Q: What does DFT-PBE give for a neutral Ag vacancy (Vac_{Ag}) in trigonal Ag2VAlO4 in P-3m1 (32-atom cell)?
A: The average outward displacement of the defect's nearest neighbors is 0.113 Å and the maximum host-atom displacement Δr_max is 0.186 Å.

Q: What does PBE+D3(BJ) give for a neutral Ge antisite on the Se site (Ge_{Se}) in trigonal SnGeS3Se in P3m1 (24-atom cell)?
A: The average outward displacement of the defect's nearest neighbors is 0.050 Å and the maximum host-atom displacement Δr_max is 0.334 Å.

Q: What does DFT-PBEsol give for a neutral Li vacancy in Li6MgF8 in Fm-3m (30-atom cell)?
A: The average outward displacement of the defect's nearest neighbors is 0.109 Å and the maximum host-atom displacement Δr_max is 0.133 Å.

Task: estimate the DFT-PBEsol result for a neutral Nb vacancy (V_{Nb}) in tetragonal NbCo2Al in P4/mmm (32-atom cell).
Answer: average outward displacement of the defect's nearest neighbors -0.108 Å and maximum host-atom displacement Δr_max 0.333 Å